r2SCAN run on RbYIn2I6 (R3, No. 146) finished: harmonic mean of the directional hole effective masses = 0.795 m_e, Voigt–Reuss–Hill shear modulus = 1.81 GPa, Young's modulus (Voigt–Reuss–Hill average) = 5.14 GPa, elastic stiffness constant C11 = 14.63 GPa, elastic stiffness constant C12 = 12.68 GPa, elastic stiffness constant C13 = 9.31 GPa
SevenNet-0 (machine-learned potential) run on Mg3Ir2RhIn3 (P-62m, No. 189) finished: formation energy per atom = -0.36 eV per atom